Simulation summary

PBE against the same mixture predicts that Ti<sub>3</sub>Ta<sub>2</sub>Ga<sub>2</sub>C<sub>4</sub> (#166) (compare: mixture) has an energy above the competing phase assemblage with the Perdew-Burke-Ernzerhof functional of 20 meV atom⁻¹.